First-principles data

At the PBE+D3(BJ) level, an atomically thin sheet of ordered In0.5Ga0.5S0.5Se0.5 (P-3m1, No. 164) (2L) shows a computed lowest direct band-gap energy E_dir of 1.273 eV. According to PET-MAD-S 1.6 (machine-learned potential), a Sn-on-Ga substitution (SnGa) in copper gallium sulfide (CuGaS2) (R-3m, No. 166) (1-in-7 replacement) has an energy of substitution of 0.72 eV. According to r2SCAN+rVV10, an atomically thin sheet of GeBi2Te4 (R3m, No. 160) (2L) (remark: doubtful) has an electron affinity χ of 4.17 eV. According to SCAN, the (001) facet of yttrium oxide (Y2O3) (P-421c, No. 114) (11.7-Å-thick slab) has a VBM depth below vacuum of 4.19 eV. At the MACE-MPA-0 (machine-learned potential) level, the (0001) facet of ilmenite-type lithium niobate (R-3, No. 148) (4.7-Å-thick slab) shows a surface formation energy of 0.36 J m⁻². According to rSCAN, a neutral vacant B site (VB) (site 2 of 2) in YSc3B8 (P6/mmm, No. 191) (supercell size: 24 atoms) has an average DOS within approximately ±0.4 eV of the Fermi level of 0.311 states/eV per atom. According to r2SCAN meta-GGA, an atomically thin sheet of Ge4H (F substituted for the outermost H atoms) has a VBM depth below vacuum of 7.22 eV. According to DFT-LDA, Zn2CdF2Br4 (I4/mmm, No. 139) has a V/N of 23.4 Å³ per atom. According to DFT (PBEsol), the (11-20) facet of ilmenite-type zinc metagermanate (R-3, No. 148) (5.0-Å-thick slab) has a mean nearest-neighbor separation of 1.856 angstrom, a height difference between the highest and lowest nuclei in the film of 4.217 angstrom and a shortest interatomic distance of 1.790 angstrom. According to DFT (PBE), a Ti-on-Ta substitution (TiTa) in ordered Ta0.5Nb0.5N (Imm2, No. 44) (1-in-9 replacement) has a lattice parameter along the a axis of 2.904 angstrom, a b-axis lattice constant of 2.905 angstrom, a c lattice constant of 10.31 angstrom, an avg. dopant–NN distance (6 neighbors) of 2.225 angstrom and a ΔV/V (per-atom volumes) of -0.636 %. At the DFT (PBEsol) level, the (0001) surface of corundum V2O3 (R-3c) (4.7 Å film) shows a mean nearest-neighbor separation of 1.818 angstrom, a height difference between the highest and lowest nuclei in the film of 3.653 angstrom and a shortest interatomic distance of 1.784 angstrom. At the DFT (PBEsol) level, a Si-on-Ga substitution (SiGa) (site 3 of 3) in ordered Ga0.6Al0.4As0.8Sb0.2 (Cm, No. 8) (1-in-9 replacement) shows a lattice parameter along the a axis of 7.139 angstrom, a b-axis lattice constant of 4.105 angstrom, a c lattice constant of 16.71 angstrom, an avg. dopant–NN distance (4 neighbors) of 2.432 angstrom and a ΔV/V (per-atom volumes) of 0.044 %. According to DFT-LDA, a Si-on-Al substitution (SiAl) (site 3 of 5) in ordered AlP0.4As0.6 (R3m, No. 160) (1-in-15 replacement) (remark: doubtful: it includes the strain energy of another functional's geometry) has an energy of substitution of 1.78 eV. According to r2SCAN meta-GGA, a neutral Si-on-Ni antisite (SiNi) in PdNiSi2 (Pmn21, No. 31) (supercell size: 32 atoms) has an average DOS within approximately ±0.4 eV of the Fermi level of 0.324 states/eV per atom. At the PET-MAD-S 1.6 (machine-learned potential) level, TiVGe2Si2 (F222, No. 22) shows a V/N of 14.1 Å³ per atom. At the DFT (PBE) level, BaSnS2 (P21/c) shows a ΔEf of -1.32 eV/atom.